DFT results

crystal  symmetry  system  method  remark  result
Sc4Bi3Te  Cmmm  interstitial chlorine atom (Cl_i)  r2SCAN+rVV10  sensitive to the k-mesh  binding energy Eb of one inserted Cl atom -0.30 eV
Pd4Ge  P-1  interstitial chlorine atom (Cl_i)  r²SCAN  with one Pd atom pushed out of its site, with the framework broken  binding energy Eb of one inserted Cl atom -1.75 eV
SrNb8O14  Pbam  interstitial chlorine atom (Cl_i)  r²SCAN  may include the filling of a band  binding energy Eb of one inserted Cl atom -2.45 eV
MgRu2O6  P4_2/mnm  interstitial chlorine atom (Cl_i)  r²SCAN  may include the filling of a band  binding energy Eb of one inserted Cl atom -4.43 eV
rock-salt InP  Fm-3m  interstitial Cl  r²SCAN  with one P atom pushed out of its site, sensitive to the k-mesh, with the framework broken  binding energy Eb of one inserted Cl atom 2.26 eV
Mo3Zn2N  P4_132  interstitial chlorine atom (Cl_i)  r²SCAN  -  binding energy Eb of one inserted Cl atom -4.96 eV; effective volume of one added chlorine atom 24.2 Å3; change in the cell's net magnetic moment due to a single chlorine interstitial 0.00 μB
Sc6CN2  C2/m  interstitial chlorine atom (Cl_i)  r²SCAN  -  binding energy Eb of one inserted Cl atom 3.03 eV; effective volume of one added chlorine atom 12.3 Å3; change in the cell's net magnetic moment due to a single chlorine interstitial 0.00 μB
V8C7  P4_332  interstitial chlorine atom (Cl_i)  r²SCAN  -  binding energy Eb of one inserted Cl atom -1.93 eV; effective volume of one added chlorine atom 13.1 Å3; change in the cell's net magnetic moment due to a single chlorine interstitial 0.00 μB
platinous oxide (PtO)  P4_2/mmc  interstitial chlorine atom (Cl_i)  r²SCAN  with the framework broken  binding energy Eb of one inserted Cl atom -2.78 eV
MAX-phase Zr2InN  -  interstitial chlorine atom (Cl_i)  r²SCAN  -  binding energy Eb of one inserted Cl atom -1.91 eV; effective volume of one added chlorine atom 20.1 Å3; change in the cell's net magnetic moment due to a single chlorine interstitial 0.00 μB
cobalt monoboride (CoB)  Pnma  interstitial chlorine atom (Cl_i)  r²SCAN  with one B atom pushed out of its site, with the framework broken  binding energy Eb of one inserted Cl atom -9.46 eV
Fe5Al  C2/m  interstitial Cl  r²SCAN  -  binding energy Eb of one inserted Cl atom -3.73 eV; effective volume of one added chlorine atom 21.8 Å3; change in the cell's net magnetic moment due to a single chlorine interstitial 1.01 μB
β-gallium sesquiselenide  -  interstitial chlorine atom (Cl_i)  r²SCAN  -  binding energy Eb of one inserted Cl atom -1.43 eV; change in the cell's net magnetic moment due to a single chlorine interstitial 1 μB
Zr4GaC2  Cmcm  interstitial chlorine atom (Cl_i)  r²SCAN  -  binding energy Eb of one inserted Cl atom -1.59 eV; effective volume of one added chlorine atom 14.8 Å3; change in the cell's net magnetic moment due to a single chlorine interstitial 0.00 μB
Sc5TaN6  C2/m  interstitial chlorine atom (Cl_i)  r²SCAN  with one N atom pushed out of its site, with the framework broken  binding energy Eb of one inserted Cl atom -6.27 eV
delta′-niobium(III) nitride  -  interstitial chlorine atom (Cl_i)  r²SCAN  with one N atom pushed out of its site, with the framework broken  binding energy Eb of one inserted Cl atom -9.16 eV